DFT results

We ran HSE06+D3(BJ) on Hf2ZrS4Se2 (space group P3m1) and found that its calculated smallest direct gap is 2.095 eV.
We ran DFT-LDA on GeLiOsV (space group F-43m, No. 216) (remark: doubtful: the gap is so narrow that the bands may be crossed or inverted) and found that its calculated smallest direct gap is 0.877 eV.
When ordered Hf₀.₅Zr₀.₂₅Ti₀.₂₅O₂ (space group Cmm2, No. 35) (ε_biax = -2.4% in the (001) plane) is calculated with HSEsol, the calculated smallest direct gap is 4.455 eV, the energy relative to the unstrained cell is 17.45 meV/atom and the mean in-plane stress, positive in tension is -10.13 GPa.
We ran r²SCAN+D3(BJ) on C₄CaSe₄ (space group I4₁/amd, No. 141) and found that its calculated smallest direct gap is 1.281 eV.
When FSeZn (space group C2, No. 5) (+2.4% (001) biaxial strain, out-of-plane dimension fixed) is calculated with DD-RSH-CAM, the calculated smallest direct gap is 4.063 eV.
We ran r²SCAN+D3(BJ) on Cl₂FOP (space group P2₁/c, No. 14) (pressure: 4 GPa) and found that its calculated smallest direct gap is 6.089 eV.
When Sn3PtS6Se2 (space group P3m1) is calculated with mBEEF, the calculated smallest direct gap is 1.756 eV.
Experiment gives unstrained ZnS (2H, P63mc) a band gap of 3.89 eV. When wurtzite ZnS (space group P63mc) (-2.4% uniaxial strain along [11-20], other dimensions held) is calculated with r2SCAN meta-GGA, the calculated smallest direct gap is 2.797 eV.
When BrCdCl₂K (space group P4/mmm, No. 123) is calculated with HSE06 hybrid DFT, the calculated smallest direct gap is 3.353 eV and the hole mass (harmonic mean over directions) is 0.544 m_e.
When ordered Zn₀.₅Hg₀.₅Se (space group P3m1, No. 156) is calculated with PBE0, the calculated smallest direct gap is 1.216 eV.
When AlBP2 (space group R3m) (at 6 GPa) is calculated with PBE0, the calculated smallest direct gap is 3.215 eV.
When F₆InThTl (space group P-6, No. 174) (+3% (0001) biaxial strain, out-of-plane dimension fixed) is calculated with LAK, the calculated smallest direct gap is 2.833 eV.